Simulation summary

CoSi2 (Fm-3m), free-standing 3.07 nm thick (111) film, 30 atomic layers, both faces Si-terminated and cut 0.77 Å above the next Co layer, with 8.2 H atoms/nm² adsorbed in an ordered layer on the top face / r2SCAN (remark: not checked against measurements) / adsorption energy per H atom (against ½ H2, negative if bound, without zero-point energy) -0.39 eV
bare InP(110) surface, reaction CBr4(g) → CBr3* + Br* (dissociative adsorption; CBr3 goes to the P atom and Br to the In atom) at two top atoms that surface each other across a trough (bare In and bare P), lateral cell area of 1.47 nm² / RPBE//r2SCAN+rVV10 (remark: r2SCAN+rVV10 missed its lab check on barriers; its electronic state is in doubt) / activation barrier (from the adsorbed state) 0.95 eV / transition-state energy (relative to the separated reactants) 1.04 eV / overall barrier (largest rise from any state to a later one) 1.04 eV